A pair made of substitutional indium and an interstitial oxygen atom (In_Si–Oᵢ) in diamond cubic silicon (space group Fd3̄m) (charge +1, Cs symmetry, local vibrational mode: the 2nd highest of 2, mainly a stretch of Si-O) was studied in HSE06 at r²SCAN's lattice (remark: the structure may be metastable in r2SCAN), where its harmonic frequency calculated in the 64-atom host supercell with one k-point equals 620 1/cm.
Within rev-vdW-DF2, the band of the C-H stretch of CH2 bonded to C and N (the higher in wavenumber of 2 such; one mode per cell) at the reacting site after the step O-H* + Hf(NEtMe)4 → O-Hf(NEtMe)3* + HNEtMe on amorphous SiO2 with 4.1 OH per nm² (1.5 nm² cell) (remark: such values missed their lab check in r2SCAN+rVV10; one small patch, and a learned potential made the glass; the product may have lower forms) is found to have a harmonic vibrational frequency of 2900 1/cm.